Task: estimate the HSE06 result for substitutional Al on the Ge site in a freestanding puckered GeS monolayer.
Answer: preferred charge state when the Fermi level lies at the middle of the band gap 0.00 e, maximum stable defect charge q_max 1 e and q_min (stable charge states) -1 e

Q: What does ωB97M-V/SMD//B3LYP-D4 give for the third transition state in the aqueous oxidation of the Si-Si bond of Si(OH)2-Si on an edge of a ten-atom cage cut from silicon and capped with H, as on a (100) face (a cluster model of silicon) by H2O2 with HCl (3 further explicit waters, etchant at 1 mol/L, its parts already together, multistep oxidation; at this point: Si-O forms, Si-Si breaks, O-O breaks and H transfer)?
A: The Wiberg index of the scissile Si–Si bond to the leaving group is 0.66, the IAO atomic charge at the Si centre is 1.20 e and the leaving Si atom charge (IAO) is 0.02 e.

Q: What does PBEsol on HSE06 geometries give for hafnium-site cobalt in hafnon (hafnium orthosilicate) (charge -2, spin 3/2, about Cs symmetry, nucleus: Hf with 8 O at 2.04 to 2.33 Å, 3.5 Å from the atom with the most spin) (remark: hardly checked against measurements for such a metal; the isotropic part lacks core polarization)?
A: The A_iso(¹⁷⁷Hf) is -1.04 MHz and the axial part (A∥ − A_iso)/2 of the ¹⁷⁷Hf hyperfine tensor is 0.09 MHz.

Task: estimate the r2SCAN+rVV10 result for the etch step (*Ge)3GeCl + Cl2(g) → (*Ge)2GeCl2 + *GeCl (Cl2 breaking the Ge-Ge back bond) on Ge(111), with one H on each top Ge atom (1.25 nm² cell).
Answer: zero-point energy correction to the barrier relative to the adsorbed reactant -0.01 eV, zero-point correction to the barrier measured from the separated reactants 0.00 eV and ΔZPE_ads (before reaction) 0.01 eV

Q: What does transition-state theory with Eckart tunneling on ωB97M-V//ωB97X-D3(BJ) give for the gas-phase formation of Ti(OH)₃Br and HBr from Ti(OH)₂Br₂ and H₂O by protonolysis (remark: this method missed its lab check on rates)?
A: The log10 k_HPL at 100 °C (k in cm³/molecule/s) is -16.9, the log10 k_HPL at 200 °C (k in cm³/molecule/s) is -16.2, the log10 k_HPL at 300 °C (k in cm³/molecule/s) is -15.7 and the log10 k_HPL at 400 °C (k in cm³/molecule/s) is -15.4.

Task: estimate the r2SCAN on r2SCAN+rVV10 geometries result for a Cl atom (bonded to Cl, and to Hf of the surface) of intact adsorbed Cl2 on clean monoclinic HfO₂(1̄11) surface (surface coverage 0.76 nm⁻²) (remark: at best metastable, as a reacted form is lower).
Answer: Cl Bader charge (ground state) -0.04 e

Q: What does r2SCAN give for hafnium-site manganese in HZO [P1̄, no. 2] (ordered phase of the alloy)?
A: The Bader charge of the Mn atom in charge state +2 is 2.06 e, the Bader charge of the Mn atom in charge state +1 is 2.02 e, the Bader charge of the Mn atom in charge state 0 is 2.00 e, the Bader charge of the Mn atom in charge state -1 is 1.84 e and the Bader charge of the Mn atom in charge state -2 is 1.55 e.

Q: What does transition-state theory on HSE06-D3(BJ)//r2SCAN+rVV10 give for the reaction (O)2SiHCl* + H2O → (O)2SiH(OH)* + HCl (co-reactant's ligand exchange; following O-H* + SiHCl3 → O-SiHCl2* + HCl and then O-H* + O-SiHCl2* → (O)2SiHCl* + HCl; the grafted Si is bonded to two O of the surface) on amorphous SiO₂ with 4.1 × 10¹⁴ OH groups/cm² (simulation box cross-sectional area: 1.45 nm2) (remark: r2SCAN+rVV10 missed its lab check on barriers; one patch of a glass that a learned potential made; the saddle may be that of another motion)?
A: The decadic logarithm of the rate of passage over the barrier (s⁻¹ per empty site) starting from gas at 1 Torr and 100 °C is -4.3, the decadic logarithm of the rate of passage over the barrier (s⁻¹ per empty site) starting from gas at 1 Torr and 200 °C is -3.2, the decadic logarithm of the rate of passage over the barrier (s⁻¹ per empty site) starting from gas at 1 Torr and 300 °C is -2.5, the decadic logarithm of the rate of passage over the barrier (s⁻¹ per empty site) starting from gas at 1 Torr and 400 °C is -2.0, the log10(k/s⁻¹) from the adsorbed state at 100 °C is -1.0 and the log10(k/s⁻¹) from the adsorbed state at 200 °C is 1.4.

Q: What does harmonic transition-state theory on r2SCAN+rVV10//rev-vdW-DF2 give for the reaction SiH3Cl* → SiH3* + Cl* on Si-terminated IrSi(011) (axes b < a < c) precovered with 7.6 Si per nm² (1.57 nm² cell) (remark: the same calculation in rev-vdW-DF2 missed its lab check on clean surfaces' barriers)?
A: The log10 of the forward rate constant in s⁻¹ at 200 °C is 5.9, the log10 of the forward rate constant in s⁻¹ at 300 °C is 6.9, the log10 of the forward rate constant in s⁻¹ at 400 °C is 7.7 and the common logarithm of the reaction probability per molecule striking the surface from the gas at 300 °C is -4.8.

Q: What does r2SCAN give for Mn substituting for Co at the coincidence interface of Si-terminated CoSi2(111) with Ru(0001) (one solute atom per 0.86 nm², matched at 7:13 surface cells, rotated by 5.2°, Ru strained by 2% and 2%) (remark: this method missed its lab check; an idealized interface, with no sites tried inside the Ru; the conductor would break within itself first)?
A: The change in Griffith work of interfacial separation per solute atom (Rice-Wang, negative if embrittling), solute on the CoSi₂ fracture surface is 0.52 eV and the solute-induced change in the work of separation per unit area, with the solute left on the CoSi₂ fracture surface is 0.10 J/m2.

Q: What does r2SCAN give for an O atom (bonded to 2 In and 2 Zn; 2.83 Å from the defect) at interstitial H (charge -1; as H on metal; nearest metals Zn at 1.6 Å, Zn at 1.7 Å, Zn at 2.4 Å, Zn at 2.5 Å and In at 3.1 Å) in amorphous In-Zn-O with In:Zn = 1:5 (remark: such values missed their lab check; a learned potential made the glass; usually not the lowest form at this charge)?
A: The ¹⁷O C_Q is 3.04 MHz and the quadrupole asymmetry parameter η is 0.16.

Q: What does PBE0-D3(BJ)//ωB97X-D3(BJ) give for the gas-phase ion-pair formation e⁻ + CoCp(PMe3) → CoCp⁻ + PMe3⁺ + e⁻ (remark: not checked against measurements; a structure keeps a stray imaginary mode)?
A: The thermodynamic energy threshold E_thr at 0 K is 8.79 eV.

Q: What does B3LYP-D4/C-PCM give for INT2, acid hydrolysis of the Si–N bond of silicon nitride cluster Si(NH₂)₃–NH₂ with H₃O⁺ in water (1 further explicit water, etchant at 1 mol/L, associative path; at this point: adduct)?
A: The r(Si–N_leaving) is 1.981 Å, the Si–O bond distance (new bond) is 1.676 Å and the bond angle between the newly attached and departing groups is 92 deg.

Q: What does r2SCAN on HSE06 geometries give for oxygen-site sulfur in rock-salt magnesia (charge +3, spin 1/2, about C1 symmetry, nucleus: O with 1 S at 1.69 Å and 4 Mg at 2.08 to 2.30 Å, 1.69 Å from the atom with the most spin) (remark: this charge is never the stable one; in a test radical the isotropic part was over 25% off the all-electron value)?
A: The ¹⁷O A_iso is -0.19 MHz and the axial component of the ¹⁷O hyperfine tensor, (A∥ − A_iso)/2 is -4.69 MHz.

Q: What does r2SCAN give for a Si vacancy near the interface of HfSiO4 on Si(001) (8.6 Å into the Si from interface 1, the upper (001) face of Si against HfSiO4, at a site bonded to 4 Si, Fermi level at the VBM of Si, against Si) (remark: one site in one model; a nearby site is lower; a lower state of another sort isn't counted; not checked against measurements)?
A: The formation energy for a defect charge of +2 is 4.31 eV.

Q: What does RPBE//rev-vdW-DF2 give for ring cleavage of surface-bound cyclo[C(CH₃)(O)CHCHCHCH] to give the open-chain species CH₃C(O)CHCHCHCH* on Pt(111)?
A: The activation energy from the adsorbed reactant is 0.83 eV.

Task: estimate the harmonic transition-state theory on RPBE//rev-vdW-DF2 result for the reaction RuCl2(CO)3* + Al* → RuCl(CO)3* + AlCl* on Al-terminated RuAl(100) precovered with 14.9 Al per nm² (1.61 nm² cell) (remark: the surface itself rearranges; it may split as it lands; the layer is metastable; no saddle was found on the path; may be too fast, as any rise to the separated fragments isn't counted).
Answer: log10 of the forward rate coefficient in s⁻¹ per surface site at 200 °C, for unit coverages of the reactants 9.3, log10 of the forward rate coefficient in s⁻¹ per surface site at 300 °C, for unit coverages of the reactants 10.0 and log10 of the forward rate coefficient in s⁻¹ per surface site at 400 °C, for unit coverages of the reactants 10.6

Q: What does HSE06-D3(BJ)//r2SCAN+rVV10 with a ωB97M-V cluster correction give for the etch step (*Si)(*SiH)2Si• + BCl3(g) → (*Si)(*SiH)2SiCl + BCl2(g) (the dangling bond taking Cl from BCl3) on (110) surface of silicon with every outermost atom terminated by a single hydrogen atom (simulation box with 1.25 nm² in-plane area) (remark: not checked against measurements)?
A: The E_ads of the reactant (negative if bound) is -0.34 eV, the ΔE_rxn with reactants and products at infinite separation is 0.89 eV, the energy of reaction from infinitely separated reactants to surface-bound products prior to desorption is 0.61 eV and the desorption energy of the gas-phase product is 0.28 eV.

Q: What does LAK on r2SCAN geometries give for MgZnO₂ (Pmc2₁) with 3.12% W on the Mg site, 6.6×10²⁰ W atoms/cm³ (ordered alloy, periodic neutral dopants, undoped r2SCAN lattice parameters, site sym. m, w/o SOC) (remark: not checked against measurements; another form is close in energy, and other methods may prefer it)?
A: The CBM weight on W is 11 % and the conduction band edge spin splitting (minority minus majority) is -0.312 eV.

Q: What does B3LYP-D4/C-PCM with no outer waters give for [Ti(C₂H₃O₂)(H₂O)₅]²⁺(aq) (pentagonal bipyramidal, doublet, ligand bound by 2 carboxyl O; ligand, in any protonation state: acetate)?
A: The Ti–O(carboxyl) bond length is 2.131 Å, the shortest Ti–O(water) distance is 2.087 Å and the longest Ti–O(aqua) distance is 2.161 Å.

Q: What does HSE06-D3(BJ)//r2SCAN+rVV10 give for the reaction (O)2Al(OiPr)* + H2O → (O)2Al(OH)* + iPrOH (co-reactant's ligand exchange; following O-H* + AlMe2(OiPr) → O-AlMe(OiPr)* + CH4 and then O-H* + O-AlMe(OiPr)* → (O)2Al(OiPr)* + CH4; the grafted Al is bonded to two O and one OH of the surface) on hydroxylated α-Al₂O₃(0001) surface (15.3 bridging OH nm⁻²) (slab model with a 1.37 nm² lateral cell) (remark: not checked against measurements)?
A: The reactant adsorption energy (negative if bound) is -0.73 eV, the energy of the separated products relative to the separated reactants is 0.20 eV, the E_rxn with the gaseous product still adsorbed, relative to the separated reactants is 0.05 eV and the E_des of the gaseous product is 0.14 eV.

Task: estimate the G0W0@ωB97X-D3(BJ)//ωB97X-D3(BJ) result for gaseous CoCp(C2Me2)(CO) (name: (2-butyne)(carbonyl)(cyclopentadienyl)cobalt) (remark: not checked against measurements).
Answer: ionization energy of occupied level 7, counted from the highest, degenerate levels grouped 10.0 eV, ionization energy of occupied level 8, counted from the highest, degenerate levels grouped 10.2 eV, ionization energy of occupied level 9, counted from the highest, degenerate levels grouped 13.1 eV, ionization energy of occupied level 10, counted from the highest, degenerate levels grouped 13.7 eV, ionization energy of occupied level 11, counted from the highest, degenerate levels grouped 14.0 eV and ionization energy of occupied level 12, counted from the highest, degenerate levels grouped 14.4 eV

Q: What does r2SCAN molecular dynamics give for the recoil ejection of TiO from the surface of initially bare TiN(100), with N replaced by 2 O at 5.6 per nm² (kick along the outward normal to the group TiO as a whole with ligands that it shared with its neighbours, which has 1 Ti-N, 3 Ti-O and 1 O-Ti bonds to the surface and whose Ti is outermost, 0.71 nm² cell at 0 K, one trajectory after a recoil of 13.4 eV)?
A: The backward pull on the TiO unit 8.54 fs into the trajectory is 5.53 eV/Å, the backward pull on the TiO unit 18.08 fs into the trajectory is 4.43 eV/Å, the backward pull on the TiO unit 28.88 fs into the trajectory is 3.76 eV/Å, the backward pull on the TiO unit 39.78 fs into the trajectory is 3.20 eV/Å, the backward pull on the TiO unit 53.32 fs into the trajectory is 2.96 eV/Å and the backward pull on the TiO unit 69.94 fs into the trajectory is 2.22 eV/Å.

Q: What does rev-vdW-DF2//r2SCAN+rVV10 give for the reaction C2H5* + H* → C2H6(g) (recombinative desorption) at two top atoms that face each other across a trough (Ga-C2H5 and Sb-H) on otherwise clean GaSb(110) (1.58 nm² cell) (remark: not checked against measurements)?
A: The overall reaction energy, products separated is -0.78 eV, the surface reaction energy excluding product desorption is -0.98 eV and the E_des of the gaseous product is 0.20 eV.

Q: What does r2SCAN give for O vacancy with added N near the amorphous SiO₂/amorphous InGaZnO₄ interface (at a depth of 0.3 Å in amorphous SiO₂ from interface 1) (remark: one site in one model; a metastable level in HSE06; the defect moves or rebonds away from this site; includes a wider rearrangement of the stack; the same calculation in HSE06 missed its lab check)?
A: The (+3/+2) charge transition level above the a-InGaZnO₄ VBM is 1.13 eV.

Q: What does r2SCAN give for the 48 Zn atoms in amorphous phase of In-Ga-Zn-O with 1:1:4 cation stoichiometry (defect-free, melt-quenched sample 5) (remark: not checked against measurements; a learned potential made the glass)?
A: The mean initial-state Zn 1s BE shift of the 39 atoms with 4 O nearest neighbors (vs. the overall Zn mean) is 0.00 eV and the mean initial-state Zn 1s BE shift of the 8 atoms with 5 O nearest neighbors (vs. the overall Zn mean) is -0.05 eV.

Q: What does r2SCAN give for an O atom (bonded to 2 In and 1 Ga; to 3 In and 1 Ga without the defect; 2.38 Å from the defect) at an O vacancy (charge +2; the missing O was bonded to 2 In, 1 Ga and 1 Zn; nearest metals In at 2.0 Å, Ga at 2.1 Å, In at 2.6 Å, Zn at 2.8 Å and Zn at 3.2 Å) in amorphous phase of In-Ga-Zn-O with 3:1:2 cation stoichiometry (remark: such values missed their lab check; a learned potential made the glass; includes a lasting rearrangement of the glass)?
A: The ¹⁷O C_Q is 2.33 MHz and the quadrupole asymmetry parameter η is 0.65.

Q: What does r2SCAN+rVV10//rev-vdW-DF2 give for the reaction Ni(CH2CHCH2)(Cp)* → Ni(CH2CCH2)(Cp)* + H* on Ni-terminated δ-Ni2Si(100) (axes b < a < c) precovered with 3.8 Cl per nm² (1.05 nm² cell) (remark: the same calculation in rev-vdW-DF2 missed its lab check on clean surfaces' barriers; the layer rearranges into a higher form than its reference, and a lower one may exist)?
A: The activation energy from the adsorbed reactant is 1.43 eV, the transition-state energy relative to the gas-phase reactant is -1.30 eV and the ΔETS relative to the clean surface (gas-phase reference for both) is 0.74 eV.

Q: What does LAK on r2SCAN geometries give for an O atom (bonded to 4 In; 3.69 Å from the defect) at an O vacancy holding one H (charge +1; as H on metal; the missing O was bonded to 3 In and 1 Zn; nearest metals In at 1.8 Å, In at 2.0 Å, Zn at 2.2 Å, In at 2.4 Å and In at 3.4 Å) in amorphous In-Zn-O with In:Zn = 5:1 (remark: such values missed their lab check; a learned potential made the glass; includes a lasting rearrangement of the glass)?
A: The ¹⁷O C_Q is 2.63 MHz.

Task: estimate the DD-PBE0 on HSE06 geometries result for the manganese-sulfur pair (Mn_Ga–S_N) in wurtzite gallium(III) nitride (charge +1, spin 2, about Cs symmetry, nucleus: Ga with 4 N at 1.94 to 1.96 Å, 3.29 Å from the atom with the most spin, mean of 2 alike) (remark: the sign means little, as η is near 1).
Answer: e²qQ/h for ⁶⁹Ga 4.22 MHz

Task: estimate the DD-RSH-CAM result for molybdenum-site manganese in 2H-molybdenum diselenide [P6₃/mmc, no. 194] (remark: a charge may not be stable; this method missed its lab check on levels).
Answer: emission FWHM at 300 K for electron capture in charge state 0 0.18 eV

Task: estimate the PBEsol ΔSCF on r2SCAN+rVV10 geometries result for a C atom (bonded to 3 H and N; C-N 1.45 Å; one of 8 alike) of intact adsorbed Ta(NMe2)5 on bare NiSi(010), in the setting Pnma, whose b is the shortest axis (coverage 0.44 per nm²) (remark: not checked against measurements; the thin slab distorts; the surface is metastable, as it has a lower form; at best metastable, as a reacted form is lower; the hole is probably overscreened in this small cell; a charge-transfer final state, so the main line may lie higher).
Answer: C 1s binding energy plus the adsorbate-free surface's work function, minus the 1s binding energy of C bonded to 3 H and N in gas-phase Ta(NMe2)5 0.87 eV